DFT results

Crystal & Symmetry & Case & Method & Remark & Surface energy σ [J m⁻²] \\
\hline
Mg2Si3O8 & C2/m & (110) surface, 9.4 Å film & HISS & doubtful: it includes the strain energy of another functional's geometry & 1.39 \\
monoclinic ScZr2Au6(100) slab & C2/m & film thickness 6.5 Å & MACE-MPA-0 (machine-learned potential) & - & 1.58 \\
PbVO3Cl & Pnma & (001) surface, 10.7 Å film & r2SCAN meta-GGA & - & 0.25 \\
monoclinic Li2PtO3 (lithium platinate) & C2/m & (010) face, film thickness 4.5 Å & SevenNet-0+D3(BJ) (machine-learned potential) & - & 2.34 \\